{"formula": "wurtzite aluminum nitride", "case": "magnesium-zinc pair (Mg_Al–Zn_Al), charge -1, spin 1/2, about Cs symmetry, nucleus: N with 4 Al at 1.88 to 1.90 Å, 2.95 Å from the atom with the most spin, mean of 2 alike", "xc": "PBEsol on HSE06 geometries", "remark": "the sign means little, as η is near 1", "¹⁴N nuclear quadrupole coupling constant [MHz]": 0.15}
{"formula": "zinc-blende boron nitride", "case": "magnesium-vacancy pair (Mg_B–Va_B), charge -1, spin 1/2, about C1 symmetry, nucleus: N with 3 B at 1.48 to 1.51 Å, 2.8 Å from the atom with the most spin", "xc": "r2SCAN on HSE06 geometries", "remark": "the ground state is unsure", "¹⁴N nuclear quadrupole coupling constant [MHz]": -1.35, "spin-up minus spin-down electron count in the atom's Voronoi cell [electrons]": 0.220}
{"formula": "wurtzite GaN", "sg": "P63mc", "case": "Li on Ga's site next to Si on Ga's site, charge +1, spin 1, about C1 symmetry, nucleus: N with 3 Ga at 1.94 to 1.95 Å and 1 Li at 2.31 Å, with the most spin, mean of 2 alike", "xc": "r2SCAN on HSE06 geometries", "¹⁴N nuclear quadrupole coupling constant [MHz]": 3.25, "spin-up minus spin-down electron count in the atom's Voronoi cell [electrons]": 0.655}
{"formula": "HfZrO4", "sg": "Pc", "case": "Al on Zr's site next to N on O's site, polar orthorhombic phase, Hf and Zr in alternate (001) planes, charge +3, spin 1/2, on the O site with 1 Hf and 2 Zr at a mean 2.11 Å, about C1 symmetry, nucleus: N with 2 O at 1.32 to 1.35 Å and 1 Al at 1.94 Å, part of the defect and with the most spin", "xc": "r2SCAN on HSE06 geometries", "¹⁴N nuclear quadrupole coupling constant [MHz]": 4.85, "spin-up minus spin-down electron count in the atom's Voronoi cell [electrons]": 0.565}
{"formula": "baddeleyite-type hafnium oxide", "case": "nitrogen-zirconium pair (N_O–Zr_Hf), charge +2, spin 1/2, on the O site with 3 Hf at a mean 2.08 Å, about C1 symmetry, nucleus: N with 1 O at 1.38 Å, 1 Zr at 2.15 Å and 1 Hf at 2.24 Å, part of the defect and with the most spin", "xc": "r2SCAN on HSE06 geometries", "¹⁴N nuclear quadrupole coupling constant [MHz]": -6.92, "spin-up minus spin-down electron count in the atom's Voronoi cell [electrons]": 0.763}